Calculated properties

With r²SCAN, we obtain for CaLa2Rh4Ge3 (space group P-4m2) a shear modulus of 34 GPa and a Young's modulus of 92 GPa.
With r2SCAN+rVV10, we obtain for the (10-2) surface of TlBiP2S6 (space group P21) a surface energy of 0.3 J/m2.
With r2SCAN+rVV10, we obtain for a HgAg$_2$SiSe$_3$S(110) slab (space group Pmn2$_1$) a surface energy of 0.3 J/m2.
With r²SCAN, we obtain for a (001) slab of holmium niobium silicide (Ho$_2$Nb$_3$Si$_4$) (space group P2$_1$/c) a work function of 3.4 eV.
Calculations on ScVO4 (space group Cmcm) with r2SCAN+U yield a shear modulus of 50 GPa and a Young's modulus of 127 GPa.
Calculations on an oxygen interstitial in intermetallic Fe$_2$CoSn$_3$ (space group Cmmm) with r²SCAN yield a volume that one added O atom takes up of 2.4 Å³ and a change of the cell's net moment with one O atom added of -0.85 μB.
With r²SCAN, we obtain for the (20-1) surface of Hf2Zr2O (space group C2/m) a surface energy of 1.9 J/m2.
With r²SCAN, we obtain for intermetallic Ba$_2$Au$_3$Pb$_5$ (space group Ibam) a magnetic moment of 0.0 μB/atom.
With r²SCAN, we obtain for a (101) slab of silver bismuth sulfide (AgBiS) (space group Pnma) an ionization potential of 4.0 eV.
With HSE06, we obtain for sodium thallium oxide (NaTlO$_2$) (space group R$\bar{3}$m) a computed least direct gap of 1.88 eV.
Calculations on CuSbF6 (space group Fm-3m) with HSE06 yield a formation energy of -2.1 eV/atom.
Calculations on intermetallic Sc$_5$Rh$_4$Ag (space group P4/mmm) with r²SCAN yield a magnetic moment of 0.0 μB/atom.
With r2SCAN+U, we obtain for manganese iron oxide (MnFe$_3$O$_5$) (space group Cmcm) an energy of a vacancy of O in a face of 2.74 eV.
With PBEsol, we obtain for Sc2Hf3N4 (space group P-3m1) a magnetic moment of 0.0 μB/atom.
With r2SCAN+rVV10, we obtain for yttrium molybdenum oxide (YMoO$_3$) (space group Pnma) a volume of 12 Å³/atom.
With r²SCAN, we obtain for a dolomite-type MgSnB$_2$O$_6$(01$\bar{1}$2) slab a surface energy of 1.1 J/m2.
With r2SCAN+U+rVV10, we obtain for strontium manganese chloride (Sr$_2$MnCl$_6$) (space group P2$_1$/c) a bulk modulus of 31 GPa.
Calculations on iron tin silicide (Fe$_6$SnSi) (space group P4/mmm) with r²SCAN yield a formation energy of 0.0 eV/atom.
With PET-MAD, on structures that it relaxed and DFT didn't, we obtain for the (111) surface of SrPt2 (space group Fd-3m) (remark: on (111), next to Pt) an energy of H2's fragments side by side by a learned potential, which relaxed the structures of -1.67 eV.
Calculations on InAsSe$_3$ (space group Cmc2$_1$) with HSE06+D3 yield a magnetic moment of 0.0 μB/atom.
With r²SCAN, we obtain for intermetallic Zr$_2$IrAl$_3$ (space group R$\bar{3}$m) a magnetic moment of 0.0 μB/atom.
Calculations on intermetallic MnCo$_6$Al$_5$ (space group P$\bar{3}$m1) with r²SCAN yield a bulk modulus of 188 GPa.
Calculations on titanium selenide (TiSe$_5$) (space group Cmcm) with rev-vdW-DF2 yield an elongation of the equilibrium shape of 1.29, a flatness of the equilibrium shape of 2.87, a share of the equilibrium shape on its main form of face of 57 %, a mean surface energy of the equilibrium shape of 0.29 J/m², a formation energy of a 5 nm particle of -0.513 eV per atom and a sphericity of the equilibrium shape of 0.73.
Calculations on a zinc-for-indium substitution in defect chalcopyrite In$_2$HgTe$_4$ with r2SCAN+rVV10, against HSE06's band edges yield a defect's deepest level, from the nearer band edge of 0.12 eV, a defect's donor level, below the conduction-band bottom of 1.19 eV and a defect's acceptor level, above the valence-band top of 0.12 eV.